Computed values

wurtzite AlN [P63mc], C on N's site next to Mg on Al's site, charge -1, spin 1/2, about C3v symmetry, nucleus: Al with 3 N at 1.89 to 1.92 Å and 1 C at 1.91 Å, 1.91 Å from the atom with the most spin, mean of 3 alike by HSE06 hybrid DFT (remark: the isotropic part lacks core polarization) -> ²⁷Al principal hyperfine constant Aii (smallest in magnitude) -25.4 MHz, ²⁷Al principal hyperfine constant Aii (middle in magnitude) -30.6 MHz, largest-magnitude principal value of the ²⁷Al hyperfine tensor -31.5 MHz
corundum (Al2O3), Ta interstitial, charge +2, spin 1/2, about Ci symmetry, nucleus: Al with 6 O at 1.80 to 2.01 Å, 2.9 Å from the atom with the most spin, mean of 2 alike by HSE06 hybrid DFT (remark: this charge is never the stable one; the isotropic part lacks core polarization) -> ²⁷Al principal hyperfine constant Aii (smallest in magnitude) 8.21 MHz, ²⁷Al principal hyperfine constant Aii (middle in magnitude) 8.46 MHz, largest-magnitude principal value of the ²⁷Al hyperfine tensor 10.1 MHz